Calculated properties

compound  case  theory  remark  result
Si-substituted wurtzite Al<sub>0.67</sub>Sc<sub>0.33</sub>N (cation-site fraction 18.8%) with compensating cation vacancies (cation-site fraction 6.25%)  stress-free, one quasi-random Al20Sc16Si9N48 cell  r²SCAN+rVV10  -  unit-cell volume per cation site 22.47 Å³; unit-cell c/a ratio 1.495; average internal structural parameter u 0.4048
magnesium and zirconium co-doped zinc blende GaN, 4.17 at.% Mg and 4.17 at.% Zr on the cation sublattice  stress-free, one quasi-random Ga44Mg2Zr2N48 cell  r²SCAN+rVV10  -  unit-cell volume per cation site 23.07 Å³
HfO<sub>2</sub>, polar orthorhombic phase (Pca21)  clamped to the polar phase's (101) plane at -2% biaxial strain, in its own lowest orientation  r²SCAN+rVV10  -  unit-cell volume per cation site 32.35 Å³; mean of the two in-plane normal stresses (positive in tension) -8.8 GPa
magnesium-doped HfO<sub>2</sub> in the polar Pca2_1 phase, Mg on 6.25% of cation sites with compensating V_O on 3.12% of O sites  stress-free, one quasi-random Hf30Mg2O62 cell, lowest unconstrained path found for polarization reversal in 32 formula units  r²SCAN+rVV10  -  transition-state cell volume normalised by the number of cation sites 32.97 Å³; calculated bandgap (at the transition state) 4.82 eV
wurtzite Al0.67Sc0.33N with Y on 8.33% of the cation sites  (0001) film at +1% biaxial strain, one quasi-random Al28Sc16Y4N48 cell, lowest unconstrained path found for polarization reversal in 48 formula units  r²SCAN+rVV10  -  transition-state cell volume normalised by the number of cation sites 24.00 Å³; axial ratio c/a at the transition state 1.461; calculated bandgap (at the transition state) 2.68 eV
rs-GaN doped with 4.17 cation% Mg and 4.17 anion% O  stress-free, one quasi-random Ga46Mg2N46O2 cell  r²SCAN+rVV10  -  unit-cell volume per cation site 18.70 Å³
polar orthorhombic (Pca21) HfO2 with Gd on 12.5% of the cation sites and Ta on 12.5% of the cation sites  stress-free, one quasi-random Hf24Gd4Ta4O64 cell, lowest unconstrained path found for polarization reversal in 32 formula units  r²SCAN+rVV10  4f levels left out  transition-state cell volume normalised by the number of cation sites 34.00 Å³; calculated bandgap (at the transition state) 4.30 eV
gadolinium-doped Hf<sub>0.5</sub>Zr<sub>0.5</sub>O<sub>2</sub> in the polar Pca2_1 phase, Gd on 12.5% of cation sites with compensating V_O on 3.12% of O sites  (111) film at -2% biaxial strain, one quasi-random Hf14Zr14Gd4O62 cell  r²SCAN+rVV10  -  unit-cell volume per cation site 33.80 Å³; average polar anion displacement relative to the fluorite structure 0.238 Å; mean of the two in-plane normal stresses (positive in tension) -6.0 GPa
O-deficient, La-doped monoclinic HfO<sub>2</sub> (P21/c), 12.5% of cation sites holding La and 3.12% of O sites empty for charge neutrality  clamped to the polar phase's (111) plane at +2% biaxial strain, in its own lowest orientation, one quasi-random Hf28La4O62 cell  r²SCAN+rVV10  -  unit-cell volume per cation site 34.75 Å³; mean of the two in-plane normal stresses (positive in tension) -2.1 GPa
gallium-doped Hf<sub>0.5</sub>Zr<sub>0.5</sub>O<sub>2</sub> in the polar Pca2_1 phase, Ga on 12.5% of cation sites with compensating V_O on 3.12% of O sites  (111) film at 0% biaxial strain, one quasi-random Hf14Zr14Ga4O62 cell  r²SCAN+rVV10  -  unit-cell volume per cation site 33.34 Å³; average polar anion displacement relative to the fluorite structure 0.196 Å; mean of the two in-plane normal stresses (positive in tension) 0.2 GPa
strontium-doped ZrO<sub>2</sub> in the polar Pca2_1 phase, Sr on 3.12% of cation sites with compensating V_O on 1.56% of O sites  (001) film at -2% biaxial strain, one quasi-random Zr31SrO63 cell  r²SCAN+rVV10  -  unit-cell volume per cation site 33.25 Å³; average polar anion displacement relative to the fluorite structure 0.300 Å; mean of the two in-plane normal stresses (positive in tension) -9.2 GPa
ZrO<sub>2</sub>:Si (antipolar Pbca, 6.25% of cation sites, adjacent cation planes ⊥ polar-phase b filled sequentially)  stress-free, Zr30Si2O64 cell  r²SCAN+rVV10  -  unit-cell volume per cation site 33.26 Å³
wurtzite GaN with 12.5% Mg and 12.5% Ti on the cation sublattice  stress-free, one quasi-random Ga36Mg6Ti6N48 cell  r²SCAN+rVV10  -  unit-cell volume per cation site 23.19 Å³; unit-cell c/a ratio 1.607; average internal structural parameter u 0.3802
yttrium-doped ZrO<sub>2</sub> in the polar Pca2_1 phase, Y on 6.25% of cation sites with compensating V_O on 1.56% of O sites  (001) film at -2% biaxial strain, one quasi-random Zr30Y2O63 cell, uniform polarization reversal through the tetragonal structure  r²SCAN+rVV10  -  transition-state cell volume normalised by the number of cation sites 33.32 Å³; calculated bandgap (at the transition state) 4.05 eV
wurtzite GaN containing 33.3 at.% scandium relative to total cations  (0001) film at +2% biaxial strain, one quasi-random Ga32Sc16N48 cell  r²SCAN+rVV10  -  unit-cell volume per cation site 24.87 Å³; unit-cell c/a ratio 1.508; average internal structural parameter u 0.3967; mean of the two in-plane normal stresses (positive in tension) 5.5 GPa
t-phase Hf<sub>0.5</sub>Zr<sub>0.5</sub>O<sub>2</sub> (P42/nmc) with 3.12% Mg (cation-site basis) and 1.56% compensating O vacancies (O-site basis)  clamped to the polar phase's (111) plane at -1% biaxial strain, in its own lowest orientation, one quasi-random Zr16Hf15MgO63 cell  r²SCAN+rVV10  the tetragonal cell is distorted, and is tetragonal only on average  unit-cell volume per cation site 33.27 Å³; mean of the two in-plane normal stresses (positive in tension) -0.6 GPa
rs-ZnO with 8.33 cation% Li and 8.33 cation% In  stress-free, one quasi-random Zn40Li4In4O48 cell  r²SCAN+rVV10  -  unit-cell volume per cation site 19.59 Å³
O-deficient, Gd-doped monoclinic HfO<sub>2</sub> (P21/c), 6.25% of cation sites holding Gd and 1.56% of O sites empty for charge neutrality  clamped to the polar phase's (111) plane at 0% biaxial strain, in its own lowest orientation, one quasi-random Hf30Gd2O63 cell  r²SCAN+rVV10  the monoclinic phase is strongly distorted  unit-cell volume per cation site 35.22 Å³; mean of the two in-plane normal stresses (positive in tension) 3.2 GPa
O-deficient, Mg-doped monoclinic HfO<sub>2</sub> (P21/c), 3.12% of cation sites holding Mg and 1.56% of O sites empty for charge neutrality  clamped to the polar phase's (111) plane at -1% biaxial strain, in its own lowest orientation, one quasi-random Hf31MgO63 cell  r²SCAN+rVV10  the monoclinic phase is strongly distorted  unit-cell volume per cation site 34.46 Å³; mean of the two in-plane normal stresses (positive in tension) 0.1 GPa
polar orthorhombic ZrO<sub>2</sub> with Ti substituting for 6.25% of the cations  (001) film at +2% biaxial strain, one quasi-random Zr30Ti2O64 cell  r²SCAN+rVV10  -  unit-cell volume per cation site 34.64 Å³; average polar anion displacement relative to the fluorite structure 0.237 Å; mean of the two in-plane normal stresses (positive in tension) 6.9 GPa
wurtzite Al<sub>0.67</sub>Sc<sub>0.33</sub>N containing 16.7 at.% boron relative to total cations  (0001) film at +2% biaxial strain, one quasi-random Al24Sc16B8N48 cell, uniform polarization reversal through the layered hexagonal structure  r²SCAN+rVV10  -  transition-state cell volume normalised by the number of cation sites 20.88 Å³; axial ratio c/a at the transition state 1.364; calculated bandgap (at the transition state) 1.84 eV
Ce-doped t-Hf<sub>0.5</sub>Zr<sub>0.5</sub>O<sub>2</sub> (P42/nmc, 9.38% Ce on cation sites)  stress-free, one quasi-random Zr15Hf14Ce3O64 cell  r²SCAN+rVV10  -  unit-cell volume per cation site 33.88 Å³
zinc and titanium co-doped zinc blende Al<sub>0.67</sub>Sc<sub>0.33</sub>N, 4.17 at.% Zn and 4.17 at.% Ti on the cation sublattice  stress-free, one quasi-random Al28Sc16Ti2Zn2N48 cell  r²SCAN+rVV10  -  unit-cell volume per cation site 23.52 Å³
wurtzite AlN with Sc on 8.33% of the cation sites  (0001) film at -2% biaxial strain, one quasi-random Al44Sc4N48 cell  r²SCAN+rVV10  -  unit-cell volume per cation site 20.75 Å³; unit-cell c/a ratio 1.642; average internal structural parameter u 0.3777; mean of the two in-plane normal stresses (positive in tension) -9.5 GPa